DFT results

An N atom (bonded to H and 2 C, and to Al of the surface) of intact adsorbed HNMe2 on amorphous Al2O3 with 7.2 OH per nm² (coverage 0.90 per nm²) was studied in HSE06 ΔSCF on r2SCAN+rVV10 geometries (remark: not checked against measurements; one small patch, and a learned potential made the glass; the surface is metastable, as it has a lower form), where its core-level N 1s binding-energy shift (relative to N bonded to H and 2 C in gaseous HNMe2) equals 1.09 eV. the Σ3 (111)[1-10] symmetric tilt grain boundary in bcc Mo (pulled along its normal at 0 K with the lateral lattice held, 30-site bicrystal 4.5 Å across at its narrowest with boundaries 14 Å apart, 450 eV cutoff, strain counted from the clean bicrystal's length) was studied in DFT (r2SCAN) (remark: not fully relaxed), where its radius of the largest cavity at a strain of 24%, from its centre to the nearest nucleus equals 3.3 angstrom and its largest lateral slip between neighbouring atoms (at 24% strain) equals 0.3 Å. Within PBEsol ΔSCF on r2SCAN geometries, a nearest-neighbor F$_\text{O}$–V$_\text{La}$ pair in hexagonal lanthanum oxide (space group P$\bar{3}$m1) (charge -2, on the O site with 4 La at 2.37 to 2.45 Å, atom: O with 3 La at 2.28 to 2.32 Å, 2.5 Å from the defect) (remark: such values missed their lab check) is found to have an O 1s binding energy shift with respect to the corresponding site in the pristine bulk of -0.60 eV and an O 1s BE shift referenced to the mean over O sites in the pristine host of -0.47 eV. The point defect Hf$_\text{In}$ in IGZO (space group P2/m) (Ga/Zn row ordering, q = +1, In site with 6 In–O bonds of 2.17–2.23 Å) was studied in DFT (r2SCAN), where its In Bader charge averaged over 3 atoms located 3.4 Å from the center of the defect equals 1.95 e, its Bader partial charge q on one oxygen atom lying 5.0 Å from the defect center equals -1.30 e, its O Bader charge averaged over 2 atoms located 5.2 Å from the center of the defect equals -1.30 e and its Bader partial charge q on one gallium atom lying 5.3 Å from the defect center equals 1.89 e. Within DD-r2SCAN, the point defect V$_\text{Ga}$ in β-gallium oxide (Ga site with O coordination number 4 and average bond distance 1.84 Å, supercell moment 2 μB for charge -1, 1 μB for charge -2, metastable atomic arrangement for charge -2) (remark: one charge is never the lowest (negative U); the host also self-traps holes; such values missed their lab check) is found to have a vertical transition energy for radiative hole capture, initial charge state -2 of 1.71 eV and a vertical photoionisation energy for hole release from charge state -1 of 4.44 eV. a single Cu adatom at a B step (with a triangular microfacet) of Cu(111) was studied in transition-state theory on PBEsol with r2SCAN+rVV10's prefactor (remark: the same calculation in r2SCAN+rVV10 missed its lab check on barriers; only a scale, as the barrier is under 3 kT), where its per-path rate constant for adatom hopping on the terrace at 25 °C equals 2.1e+11 s⁻¹, its per-path rate constant for adatom hopping on the terrace at 100 °C equals 3.2e+11 s⁻¹, its per-path rate constant for adatom hopping on the terrace at 250 °C equals 5.4e+11 s⁻¹ and its per-path rate constant for adatom hopping on the terrace at 400 °C equals 7.2e+11 s⁻¹. Within r2SCAN+rVV10//rev-vdW-DF2, decomposition of adsorbed HCOOH to adsorbed HCO and adsorbed OH on Ir(111) with 11.6 preadsorbed F atoms per nm² (simulation cell of 1.03 nm² in the surface plane) (remark: not checked against measurements) is found to have a ΔE of reaction with adsorbates at infinite separation of 0.28 eV. Within ωB97M-V//r2SCAN+rVV10, the etch step (*N)2SiF2 + Cl2(g) → (*N)SiClF2 + *NCl (Cl2 breaking the Si-N back bond; once the site has reacted with 1 HF; the site also has a dative bond to *NH2) on β-Si$_3$N$_4$(0001) surface with 6.0 NH$_2$ and 6.0 NH groups per nm² (lateral cell area of 1.50 nm²) (remark: not checked against measurements) is found to have an E$_{ads}$ of the reactant prior to reaction (more negative = stronger binding) of -0.20 eV and a ΔE$_{rxn}$ (separated reactants → product) of 0.64 eV. The point defect P$_\text{Ga}$ in gallium arsenide was studied in hybrid DFT (HSE06) (remark: spin-orbit coupling matters here, and is left out), where its (+/2+) double donor level above the valence band equals 0.66 eV, its (+/2+) double donor level below the conduction band equals 0.69 eV, its (0/+) donor level above the valence band equals 0.97 eV and its donor ionization energy (0/+) equals 0.39 eV. A surface Ru atom (bonded to O and 9 Ru, and to Mo of the adsorbate; 1.2 Å below the adsorbate-free surface's top heavy atom; one of 3 alike) beside reacted MoCl5 (split into Cl4Mo (on Ru) and Cl (on Ru)) on Ru(0001), with a quarter layer of O in hcp hollows (2×2) (coverage 0.99 per nm²) was studied in r2SCAN+rVV10 (remark: other products may be lower), where its bond length d(Ru-O) equals 1.99 angstrom, its smallest bond length d(Ru–Ru) equals 2.51 angstrom, its largest bonded Ru–Ru distance equals 2.88 angstrom and its r(Ru_surf–Mo_ads) equals 2.66 angstrom. the reaction SiHF3* → SiHF2* + F* on Ni-terminated δ-Ni2Si(100) (axes b < a < c) was studied in rev-vdW-DF2 (remark: it probably has a faster way to split), where its length of the breaking Si-F bond in the transition state equals 1.88 angstrom, its magnitude of the imaginary vibrational wavenumber at the saddle point, slab kept rigid equals 144 cm^-1, its net QTAIM charge on the adsorbate in the transition state equals -0.48 e and its ZPE correction to E$_a$,fwd equals -0.04 eV. Within DFT-PBEsol, the band of the rock of CH3 bonded to Si (mixed with the wag of SiH2 bonded to C and Ge; 2 modes per cell) at the reacting site after the step SiH3CH3(g) → SiH2CH3* + H* (at two bonded surface atoms (bare Ge and bare Ge)) on otherwise hydrogen-terminated Ge(110) surface (lateral cell size 1.4 nm²) (remark: the product may have lower forms) is found to have an intensity-weighted mean harmonic frequency of 815 cm^-1. The recoil ejection of Cl from the surface of (100)-oriented Si$_{0.5}$Ge$_{0.5}$ (2×1 surface reconstruction, termination of 1 Cl/dimer atom) (primary knock-on atom Cl in the topmost position, 1 Cl–Ge bond to the slab, directed along the normal toward vacuum, 1.22 nm² cell, 0 K) was studied in r2SCAN molecular dynamics (remark: not checked against measurements; from the kinematics of one elastic head-on hit from behind, so not a sputtering threshold), where its incident He ion energy E$_i$ at which T$_{max}$ reaches the recoil threshold equals 10.8 eV, its incident Ne ion energy E$_i$ at which T$_{max}$ reaches the recoil threshold equals 4.25 eV, its incident Ar ion energy E$_i$ at which T$_{max}$ reaches the recoil threshold equals 3.95 eV, its incident Kr ion energy E$_i$ at which T$_{max}$ reaches the recoil threshold equals 4.71 eV, its incident Xe ion energy E$_i$ at which T$_{max}$ reaches the recoil threshold equals 5.87 eV and its threshold electron energy for knock-on ejection equals 60.0 keV. Within RPBE, HCl adsorbed on bare W(110) (coverage 0.88 per nm², intact) (remark: the same calculation in r2SCAN+rVV10 missed its lab check; at best metastable, as a reacted form is lower in r2SCAN+rVV10) is found to have an adsorbate binding energy E$_b$ (more negative = stronger binding) of -0.04 eV. a lone copper adatom on monolayer MoTe$_2$ (no chemical reaction with the support) was studied in DFT-PBEsol (remark: the same calculation in r2SCAN+rVV10 missed its lab check), where its energy gain on adsorption of an isolated atom, E(slab) + E(free atom) − E(adatom/slab) equals 1.75 eV. a free-standing (111) slab of polar orthorhombic (Pca21) Hf$_{0.5}$Zr$_{0.5}$O$_2$ with 3 cation layers (polar c axis, alternating Hf/Zr planes, 4 × (O → 2 F) per 45 Å² surface cell on each side) was studied in HSE06 on r2SCAN+rVV10 geometries (remark: not checked against measurements; it may have no barrier to the lower form; only metastable; the k-mesh can miss a band edge), where its ionization energy at the positive polar face equals 10.37 eV, its ionization potential of the negatively polarized surface equals 10.19 eV, its electron affinity of the positive polar surface equals 4.32 eV, its electron affinity (EA) on the face with negative polarisation charge equals 4.15 eV and its computed energy band gap (counting any surface states) equals 6.04 eV. Within B2GP-PLYP-D3(BJ)//ωB97X-D3(BJ), electron-impact cracking of Ni(CO)(PF$_3$) gas to Ni(CO)⁺ + PF$_3$ + 2e⁻ (remark: not checked against measurements) is found to have a thermochemical threshold at 0 K of 10.43 eV. Within transition-state theory on HSE06-D3(BJ)//r2SCAN+rVV10, the reaction Mo(PhEt)(PhEt·H)* + H2 → Mo(PhEt·H)(H2)* + PhEt (with the co-reactant's H-H bond parted) on amorphous SiO2 with 4.1 OH per nm², carrying the product of O-H* + Mo(PhEt)2 → O-Mo(PhEt)(PhEt·H)* (1.45 nm² cell, gas at 10 Pa) (remark: not checked against measurements; a lower path may exist; a structure isn't fully relaxed; one patch of a glass that a learned potential made; the adsorbed product is no minimum; the precursor's own reaction is doubtful; the slab has a lower form; with estimated vibrations) is found to have a log10 of the site-normalised net rate (s⁻¹) at 150 °C, parallel reactions not considered of -16.8, a log10 of the site-normalised net rate (s⁻¹) at 250 °C, parallel reactions not considered of -12.1, a log10 of the site-normalised net rate (s⁻¹) at 350 °C, parallel reactions not considered of -8.9 and a log10 of the site-normalised net rate (s⁻¹) at 450 °C, parallel reactions not considered of -6.7. Within rev-vdW-DF2, the reaction SiH2Cl2* → SiH2Cl* + Cl* on Si-terminated ZrSi2(021) (axes c < a < b) (remark: not checked against measurements) is found to have a ΔE of reaction with adsorbates at infinite separation of -1.54 eV. The point defect Mn$_\text{Zn}$ in zinc oxide was studied in DFT (r2SCAN), where its number of singly occupied orbitals in the +3 charge state equals 2, its number of singly occupied orbitals in the +2 charge state equals 3, its number of singly occupied orbitals in the +1 charge state equals 4, its number of singly occupied orbitals in the 0 charge state equals 5, its μ_Mn in the PAW sphere at defect charge state q = +3 equals 1.89 μ_B and its μ_Mn in the PAW sphere at defect charge state q = +2 equals 2.84 μ_B. Within ωB97M-V//ωB97X-D3(BJ), the gas-phase dissociation InF3(CO)⁻ → InF2(CO)⁻ (as loosely held pieces) + F (remark: not checked against measurements; the ion is at best metastable) is found to have a dissociation energy D_0 of 3.43 eV. the dipolar dissociation (DD) channel e⁻ + Zr(OH)$_2$ → [OH]⁻ + [Zr(OH)]⁺ + e⁻ (gas phase) was studied in PBE0-D3(BJ)//ωB97X-D3(BJ) (remark: not checked against measurements; a ground state's spin is unsure), where its thermochemical threshold at 0 K equals 9.91 eV. Within ωB97M-V//ωB97X-D3(BJ), the gas-phase ion-pair formation e⁻ + NHEt → CH2=NH⁺ + CH3⁻ + e⁻ (parent molecule: ethylaminyl radical) (remark: not checked against measurements) is found to have a thermochemical threshold at 0 K of 10.66 eV. the +2 charge state of a peroxide created by self-trapping of holes in a-In-Ga-O (In-to-Ga ratio of 3 to 1) (E$_F$ at the conduction band minimum, pristine-film reference, on atoms within a few Å of an O site with states at the VBM (original first shell: 1 Ga at 1.81 Å, 2 In at 2.08 and 2.09 Å)) was studied in DD-PBE0 (remark: a learned potential made the glass; not checked against measurements, and a related check on crystals missed; one site in one model), where its formation energy in charge state +2 equals 3.23 eV. Within DFT-PBEsol, polar orthorhombic (Pca21) Hf0.5Zr0.5O2 with Y on 3.12% of the cation sites, Ga on 3.12% of the cation sites and compensating vacancies on 1.56% of the O sites (stress-free, one quasi-random Hf15Zr15YGaO63 cell, single domain, axis 1 the long one and 3 along the polarization as counted from fluorite) (remark: not checked against measurements) is found to have an elastic stiffness constant C$_{11}$ of 348 GPa, an elastic stiffness constant C$_{22}$ of 380 GPa, an elastic stiffness constant C$_{33}$ of 376 GPa, an elastic stiffness constant C$_{23}$ of 130 GPa, an elastic stiffness constant C$_{13}$ of 112 GPa and an elastic stiffness constant C$_{12}$ of 145 GPa. Within a collision-limit estimate on CCSD(T)//PBE0-D3(BJ) with Lindemann falloff, the gas-phase reaction Pt(acac)2 → Pt(CH3C(O)CHCO)(acac) + CH3 (acac: acetylacetonate) (remark: not checked against measurements) is found to have a log10 of the upper limit to the rate constant in s⁻¹ at 300 °C in 100 Pa of N$_2$ of -10.7. N on O's site next to interstitial H in HfSiO4 (space group I41/amd) (charge +1, spin 1/2, about C1 symmetry, nucleus: Hf with 7 O at 2.04 to 2.30 Å, 1 N at 2.23 Å and 1 H at 2.55 Å, 2.23 Å from the atom with the most spin) was studied in DD-PBE0 on HSE06 geometries (remark: this charge is never the stable one), where its N↑ − N↓ in the atom's Voronoi cell equals -0.010 electrons. Within PBE0-D3(BJ), the gas-phase reaction TiF4 + SiH4 → TiHF3 + SiH3F (remark: not checked against measurements) is found to have an apparent enthalpy barrier of the single step at 298 K, relative to infinitely separated reactants of 103.6 kJ mol⁻¹ and an entropy of the transition state relative to the separated reactants at 298 K and 1 bar, single step of -124 J/(mol K). Within r2SCAN on r2SCAN+rVV10 geometries, a C atom (in CHO2; bonded to H and 2 O) of reacted HCOOH (split into CHO2 (on Hf) and H (on O)) on amorphous HfO$_2$ with 6.7 OH groups/nm² (at a coverage of 0.84/nm²) (remark: one small patch, and a learned potential made the glass; other products may be lower; less sure, as electrons probably drifted into a level that the hole pulls down) is found to have a final-state Bader charge of C, including the core-hole charge of 0.51 e and a Bader electrons gained by the adsorbate upon core-hole creation (overestimates the charge transfer) of 0.29. Within scalar-relativistic r2SCAN, the Li–Bi pair (neutral atoms, isolated) (most stable electronic state found, E = 0 for the dissociated atoms) (remark: not checked against measurements; lacks spin-orbit coupling, which matters here) is found to have an interaction potential at an internuclear distance of 2.2 Å of -0.768 eV and an interaction potential at an internuclear distance of 2.4 Å of -1.265 eV. Within TASK, an As dangling bond (back-bonded to two Ga and one In) near the Al$_2$O$_3$/In$_{0.5}$Ga$_{0.5}$As(110) interface (0.6 Å into the In$_{0.5}$Ga$_{0.5}$As from interface 1, its upper (110) face against Al$_2$O$_3$) (remark: one site in one model; one charge is only metastable; the defect moves or rebonds away from this site; a charge may be bound only by the small cell; the same calculation in HSE06 failed its lab check on Si and SiC) is found to have a 0/-1 CTL relative to the In$_{0.5}$Ga$_{0.5}$As VBM of -0.17 eV. Within LAK on r2SCAN geometries, a Ga atom (bonded to 4 O; 2.51 Å from the defect) at interstitial H (charge -1; as H on metal; nearest metals Ga at 1.5 Å, Ga at 2.5 Å, In at 2.6 Å, In at 3.0 Å and In at 3.1 Å) in amorphous InGaZnO_x (In/Ga/Zn molar ratio 2/2/1) (remark: such values missed their lab check; a learned potential made the glass; usually not the lowest form at this charge; includes a lasting rearrangement of the glass; the sign means little, as η is near 1) is found to have a ⁷¹Ga quadrupole coupling C_Q (eQV_zz/h) of 15.3 MHz.